r²SCAN gives an O vacancy with added 2 F near the interface of SiO2 on the polar faces of 4H-SiC (in a-SiO₂ 0.7 Å from interface 2, the C-face 4H-SiC(000-1)/a-SiO₂ interface) (remark: one site in one model; not checked against measurements) an energy of the passivation reaction with atoms taken from or returned to F₂ molecules, for a Fermi level in the middle of the 4H-SiC band gap (negative when exothermic) of -7.18 eV and a passivation reaction energy (negative if exothermic) from 2 HF, releasing H2 (Fermi level at mid-gap of 4H-SiC) of -1.55 eV.